- amorphous 4:2:3 indium-gallium-zinc oxide, O atom (bonded to 1 In, 1 Ga and 1 Zn; 2.93 Å from the defect) at an O vacancy with one H 2.7 Å away (charge -1; as H on metal; the missing O was bonded to 1 In, 1 Ga and 1 Zn; the metals nearest to the vacant site are Zn at 1.8 Å, In at 1.8 Å, In at 2.8 Å, In at 2.9 Å and Ga at 3.1 Å): HSE06 on r²SCAN geometries (remark: such values missed their lab check; a learned potential made the glass; metals trap two of the electrons, and in HSE06 such forms are almost never as stable as charge +1) C_Q(¹⁷O) 6.14 MHz
- amorphous gallium-zinc oxide (1:2 Ga:Zn), O atom (bonded to 2 Ga and 2 Zn at 1.89 to 2.15 Å), defect-free, melt-quenched sample 7: LAK on r²SCAN geometries (remark: such values missed their lab check; a learned potential made the glass) C_Q(¹⁷O) 4.19 MHz
- amorphous In-Zn oxide (In:Zn = 1:1), O atom (bonded to 1 In and 3 Zn; 3.78 Å from the defect) at an O vacancy (charge 0; the missing O was bonded to 1 In and 3 Zn; nearest metals In at 1.9 Å, Zn at 2.0 Å, Zn at 2.3 Å, Zn at 2.4 Å and In at 2.9 Å): r2SCAN (remark: such values missed their lab check; a learned potential made the glass; it may ionize in a larger cell) C_Q(¹⁷O) 1.89 MHz, η (EFG) 0.32
- amorphous indium-gallium oxide (2:1 In:Ga), O atom (bonded to 4 In at 2.11 to 2.18 Å) (the lower in coupling of 2 such), defect-free, melt-quenched sample 5: LAK on r²SCAN geometries (remark: such values missed their lab check; a learned potential made the glass) C_Q(¹⁷O) 2.00 MHz
- amorphous indium-gallium oxide (1:2 In:Ga), O atom (of a hydroxyl; neighbours Ga at 1.88 Å (which has 4 O), Ga at 1.91 Å (5 O); H at 0.984 Å; 0.98 Å from the defect) at interstitial H (charge +1; as a hydroxyl; nearest metals Ga at 2.6 Å, Ga at 2.6 Å, Ga at 2.7 Å, Ga at 3.1 Å and In at 3.3 Å): HSE06 on r²SCAN geometries (remark: such values missed their lab check; a learned potential made the glass; includes a lasting rearrangement of the glass; the sign means little, as η is near 1) C_Q(¹⁷O) 6.61 MHz, η (EFG) 0.83
- amorphous gallium-zinc oxide (2:1 Ga:Zn), O atom (bonded to 2 Ga and 1 Zn; 3.77 Å from the defect) at an O vacancy (charge 0; the missing O was bonded to 2 Ga and 1 Zn; nearest metals Ga at 1.5 Å, Ga at 1.6 Å, Zn at 2.4 Å, Zn at 3.1 Å and Ga at 3.2 Å): LAK on r²SCAN geometries (remark: such values missed their lab check; a learned potential made the glass) C_Q(¹⁷O) 5.06 MHz
- amorphous indium-gallium oxide (1:1 In:Ga), O atom (bonded to 2 In and 2 Ga at 1.84 to 2.57 Å), defect-free, melt-quenched sample 8: LAK on r²SCAN geometries (remark: such values missed their lab check; a learned potential made the glass) C_Q(¹⁷O) 3.49 MHz
- amorphous In2O3, O atom (bonded to 3 In; 3.61 Å from the defect) at interstitial H (charge -1; as H on metal; nearest metals In at 1.7 Å, In at 3.1 Å, In at 3.1 Å, In at 3.2 Å and In at 3.5 Å): LAK on r²SCAN geometries (remark: such values missed their lab check; a learned potential made the glass; usually not the lowest form at this charge; includes a lasting rearrangement of the glass) C_Q(¹⁷O) 4.93 MHz
- amorphous 2:3:1 indium-gallium-zinc oxide, O atom (bonded to 1 In, 1 Ga and 2 Zn; 3.85 Å from the defect) at interstitial H (charge -1; as a hydroxyl; nearest metals Ga at 2.1 Å, Ga at 2.3 Å, In at 2.4 Å, Zn at 2.7 Å and Zn at 3.2 Å): HSE06 on r²SCAN geometries (remark: such values missed their lab check; a learned potential made the glass; the structure isn't a minimum in HSE06; metals trap two of the electrons, and in HSE06 such forms are almost never as stable as charge +1) C_Q(¹⁷O) -4.91 MHz
- amorphous indium-zinc oxide (2:1 In:Zn), O atom (bonded to 2 In and 1 Zn; 3.12 Å from the defect) at two interstitial H from a split H2 (charge 0; as one H on metal and a hydroxyl; the metals nearest to either H are Zn at 1.7 Å, In at 2.1 Å, In at 2.6 Å, In at 2.8 Å and In at 2.9 Å): r2SCAN (remark: such values missed their lab check; a learned potential made the glass) C_Q(¹⁷O) 5.29 MHz, η (EFG) 0.64
- amorphous Ga2O3, O atom (bonded to 3 Ga; 2.96 Å from the defect) at an O vacancy holding one H (charge -1; as H on metal; the missing O was bonded to 3 Ga; nearest metals Ga at 1.5 Å, Ga at 1.7 Å, Ga at 2.0 Å, Ga at 3.1 Å and Ga at 3.3 Å): r2SCAN (remark: such values missed their lab check; a learned potential made the glass; metals trap two of the electrons) C_Q(¹⁷O) 3.88 MHz, η (EFG) 0.64
- amorphous indium-zinc oxide (1:3 In:Zn), O atom (bonded to 1 In and 3 Zn; 3.89 Å from the defect) at interstitial H (charge +1; as a hydroxyl; nearest metals Zn at 2.2 Å, Zn at 2.3 Å, Zn at 2.5 Å, Zn at 2.7 Å and Zn at 2.7 Å): LAK on r²SCAN geometries (remark: such values missed their lab check; a learned potential made the glass) C_Q(¹⁷O) -2.10 MHz
- amorphous-phase InGaZnO4, O atom (bonded to 1 In and 2 Ga; 3.14 Å from the defect) at an O vacancy holding one H (charge -1; as H on metal; the missing O was bonded to 1 In, 2 Ga and 1 Zn; nearest metals Zn at 1.9 Å, Ga at 1.9 Å, In at 2.5 Å, Ga at 2.9 Å and Ga at 3.1 Å): HSE06 on r²SCAN geometries (remark: such values missed their lab check; a learned potential made the glass; it may ionize in a larger cell; metals trap two of the electrons, and in HSE06 such forms are almost never as stable as charge +1; includes a lasting rearrangement of the glass) C_Q(¹⁷O) 5.96 MHz
- amorphous 2:1:3 indium-gallium-zinc oxide, O atom (bonded to 1 In, 1 Ga and 1 Zn; 3.04 Å from the defect) at an O vacancy (charge +2; the missing O was bonded to 2 Ga and 2 Zn; nearest metals Ga at 2.1 Å, Zn at 2.2 Å, Zn at 2.4 Å, Ga at 2.4 Å and Zn at 3.2 Å): r2SCAN (remark: such values missed their lab check; a learned potential made the glass) C_Q(¹⁷O) 5.39 MHz, η (EFG) 0.71
- amorphous gallium-zinc oxide (1:1 Ga:Zn), O atom (bonded to 1 Ga and 2 Zn; 3.86 Å from the defect) at interstitial H (charge +1; as a hydroxyl; nearest metals Zn at 2.4 Å, Zn at 2.5 Å, Zn at 2.5 Å, Ga at 3.0 Å and Zn at 3.0 Å): HSE06 on r²SCAN geometries (remark: such values missed their lab check; a learned potential made the glass) C_Q(¹⁷O) 5.31 MHz
- amorphous 1:2:1 indium-gallium-zinc oxide, O atom (bonded to 2 Ga and 1 Zn at 1.82 to 1.91 Å), defect-free, melt-quenched sample 8: r²SCAN with semicore states (remark: such values missed their lab check; a learned potential made the glass) C_Q(¹⁷O) 6.00 MHz
- amorphous 3:1:1 indium-gallium-zinc oxide, O atom (bonded to 1 In and 2 Ga; 3.92 Å from the defect) at an O vacancy with one H 3.6 Å away (charge -1; as H on metal; the missing O was bonded to 2 In and 1 Zn; the metals nearest to the vacant site are In at 1.6 Å, In at 2.1 Å, In at 2.2 Å, Zn at 2.6 Å and Zn at 3.1 Å): LAK on r²SCAN geometries (remark: such values missed their lab check; a learned potential made the glass; it may ionize in a larger cell; metals trap two of the electrons, and in HSE06 such forms are almost never as stable as charge +1) C_Q(¹⁷O) 3.04 MHz
- amorphous 1:4:1 indium-gallium-zinc oxide, O atom (bonded to 1 In and 2 Ga; 3.50 Å from the defect) at an O vacancy (charge +2; the missing O was bonded to 1 Ga and 2 Zn; nearest metals Ga at 2.2 Å, Zn at 2.4 Å, Zn at 2.6 Å, Ga at 3.2 Å and Ga at 3.5 Å): LAK on r²SCAN geometries (remark: such values missed their lab check; a learned potential made the glass; includes a lasting rearrangement of the glass) C_Q(¹⁷O) 4.77 MHz
- amorphous 5:1:6 indium-gallium-zinc oxide, O atom (bonded to 3 In and 1 Zn; 3.58 Å from the defect) at interstitial H (charge +1; as a hydroxyl; nearest metals In at 2.4 Å, Zn at 2.5 Å, In at 2.6 Å, In at 2.7 Å and In at 3.0 Å): HSE06 on r²SCAN geometries (remark: such values missed their lab check; a learned potential made the glass) C_Q(¹⁷O) 2.65 MHz
- amorphous 4:1:1 indium-gallium-zinc oxide, O atom (neighbours In at 2.09 Å (which has 4 O), In at 2.14 Å (5 O), In at 2.19 Å (5 O), In at 2.29 Å (6 O); 2.28 Å from the defect) at an O vacancy (charge +2; the missing O was bonded to 4 In; nearest metals In at 2.2 Å, In at 2.4 Å, In at 2.5 Å, In at 2.7 Å and In at 3.6 Å): HSE06 on r²SCAN geometries (remark: such values missed their lab check; a learned potential made the glass; the sign means little, as η is near 1) C_Q(¹⁷O) 2.18 MHz, η (EFG) 0.99
- amorphous In-Ga-Zn oxide (In:Ga:Zn = 10:1:1), O atom (bonded to 4 In; 2.89 Å from the defect) at an O vacancy (charge 0; the missing O was bonded to 2 In and 1 Ga; nearest metals Ga at 1.5 Å, In at 1.6 Å, In at 2.3 Å, In at 3.2 Å and In at 3.5 Å): LAK on r²SCAN geometries (remark: such values missed their lab check; a learned potential made the glass) C_Q(¹⁷O) -1.92 MHz
- amorphous gallium-zinc oxide (1:5 Ga:Zn), O atom (bonded to 1 Ga and 3 Zn at 1.95 to 2.11 Å), defect-free, melt-quenched sample 3: r²SCAN with semicore states (remark: such values missed their lab check; a learned potential made the glass) C_Q(¹⁷O) 2.00 MHz
- amorphous 3:2:1 indium-gallium-zinc oxide, O atom (bonded to 3 In and 1 Zn; 2.94 Å from the defect) at an O vacancy with one H 2.0 Å away (charge -1; as H on metal; the missing O was bonded to 3 In and 1 Ga; the metals nearest to the vacant site are Ga at 1.8 Å, In at 1.8 Å, In at 2.2 Å, In at 2.4 Å and Ga at 3.8 Å): HSE06 on r²SCAN geometries (remark: such values missed their lab check; a learned potential made the glass; it may ionize in a larger cell; metals trap two of the electrons, and in HSE06 such forms are almost never as stable as charge +1) C_Q(¹⁷O) 4.05 MHz
- amorphous gallium-zinc oxide (5:1 Ga:Zn), O atom (bonded to 3 Ga; 2.76 Å from the defect) (the lower in coupling of 2 such) at an O vacancy holding one H (charge -1; as H on metal; the missing O was bonded to 3 Ga; nearest metals Ga at 1.6 Å, Ga at 2.1 Å, Ga at 2.2 Å, Zn at 3.2 Å and Ga at 3.6 Å): HSE06 on r²SCAN geometries (remark: such values missed their lab check; a learned potential made the glass; metals trap two of the electrons) C_Q(¹⁷O) 6.05 MHz
- amorphous indium-gallium oxide (1:5 In:Ga), O atom (neighbours Ga at 1.83 Å (which has 4 O), Ga at 1.89 Å (4 O), Ga at 2.14 Å (5 O); 1.45 Å from the defect) at an O vacancy (charge +2; the missing O was bonded to 1 In and 2 Ga; nearest metals Ga at 1.7 Å, Ga at 2.3 Å, In at 2.5 Å, Ga at 3.0 Å and Ga at 3.2 Å): r2SCAN (remark: such values missed their lab check; a learned potential made the glass) C_Q(¹⁷O) 5.85 MHz, η (EFG) 0.76
- amorphous indium-zinc oxide (1:5 In:Zn), O atom (bonded to 1 In and 3 Zn; 3.30 Å from the defect) at an O vacancy holding one H (charge -1; as H on metal; the missing O was bonded to 2 In and 1 Zn; nearest metals In at 1.7 Å, Zn at 1.8 Å, In at 2.6 Å, Zn at 2.8 Å and In at 3.0 Å): r2SCAN (remark: such values missed their lab check; a learned potential made the glass; it may ionize in a larger cell; metals trap two of the electrons, and in HSE06 such forms are almost never as stable as charge +1) C_Q(¹⁷O) 2.72 MHz, η (EFG) 0.21
- amorphous 1:1:4 indium-gallium-zinc oxide, O atom (bonded to 4 Zn; 2.57 Å from the defect) at an O vacancy holding one H (charge -1; as H on metal; the missing O was bonded to 1 Ga and 2 Zn; nearest metals Zn at 1.4 Å, Ga at 1.8 Å, Zn at 2.0 Å, Zn at 3.4 Å and In at 3.6 Å): r2SCAN (remark: such values missed their lab check; a learned potential made the glass; it may ionize in a larger cell; metals trap two of the electrons, and in HSE06 such forms are almost never as stable as charge +1) C_Q(¹⁷O) -1.26 MHz, η (EFG) 0.56
- amorphous In-Ga-Zn oxide (In:Ga:Zn = 2:1:2), O atom (bonded to 2 In, 1 Ga and 1 Zn; 2.26 Å from the defect) at an O vacancy (charge +2; the missing O was bonded to 2 In, 1 Ga and 1 Zn; nearest metals Ga at 1.6 Å, Zn at 1.9 Å, In at 2.5 Å, In at 2.7 Å and In at 3.3 Å): r2SCAN (remark: such values missed their lab check; a learned potential made the glass; includes a lasting rearrangement of the glass; the sign means little, as η is near 1) C_Q(¹⁷O) -3.46 MHz, η (EFG) 0.99
- amorphous indium-gallium oxide (3:1 In:Ga), O atom (bonded to 4 In; to 5 In without the defect; 2.55 Å from the defect) at an O vacancy (charge +2; the missing O was bonded to 3 In and 1 Ga; nearest metals In at 2.1 Å, Ga at 2.4 Å, In at 2.5 Å, In at 2.7 Å and Ga at 3.3 Å): HSE06 on r²SCAN geometries (remark: such values missed their lab check; a learned potential made the glass) C_Q(¹⁷O) -2.61 MHz
- amorphous 1:1:2 indium-gallium-zinc oxide, O atom (bonded to 1 In and 3 Zn; 3.30 Å from the defect) at an O vacancy holding one H (charge -1; as H on metal; the missing O was bonded to 1 In, 1 Ga and 2 Zn; nearest metals In at 1.7 Å, Zn at 2.1 Å, Zn at 2.2 Å, Ga at 2.6 Å and Ga at 3.5 Å): LAK on r²SCAN geometries (remark: such values missed their lab check; a learned potential made the glass; metals trap two of the electrons, and in HSE06 such forms are almost never as stable as charge +1) C_Q(¹⁷O) -3.35 MHz
- amorphous In-Ga-Zn oxide (In:Ga:Zn = 2:1:1), O atom (bonded to 3 In; to 4 In without the defect; 3.09 Å from the defect) at an O vacancy holding two H (charge 0; as two H on metals; the missing O was bonded to 1 In, 2 Ga and 1 Zn; nearest metals Ga at 1.7 Å, Zn at 1.8 Å, In at 2.2 Å, Ga at 3.1 Å and In at 3.7 Å): LAK on r²SCAN geometries (remark: such values missed their lab check; a learned potential made the glass) C_Q(¹⁷O) 3.44 MHz